DFT-HSE06 run on SrCu₃Sn₄O₁₂ (Im-3) finished: calculated band gap = 3.08 eV
DFT-r2SCAN run on Hg₈S₃Se₄Te (P4/mmm) finished: energy of formation = -0.06 eV per atom
r2SCAN+D3(BJ)-ATM run on CAl₄Cl₆O (R3m), at a pressure of 1 GPa (remark: doubtful) finished: mean electron mass = 1.41 electron masses
DFT (LDA) run on lithium chloride (LiCl) (Pm-3m) finished: mean electronic relative permittivity = 3.306, long-wavelength refractive index (mean over directions) = 1.818, birefringence (extraordinary less ordinary index) = 0.000 [experimental value: LiCl (NaCl structure, Fm-3m): electronic permittivity 2.75 (290 K); LiCl (NaCl type, Fm-3m): refractive index 1.662 (at 589 nm, 291 K)]
HSE06+D3(BJ) run on HfZrTaS₆ (Cm) finished: density of states within about 0.2 eV of the Fermi level = 0.222 states/eV per atom
MEAM (force field) run on titanium (Ti) (P6/mmm), +0.5% [0001] uniaxial strain finished: energy relative to the unstrained cell = 0.071 meV/atom, uniaxial stress, positive in tension = 0.294 GPa
AM05 run on LaBi₂O₄Cl (P4/mmm) finished: median energy of the optical transitions = 6.042 eV
DFT-r2SCAN run on Li₂C₂N₂TeSe (P3m1) finished: energy of formation = -0.26 eV per atom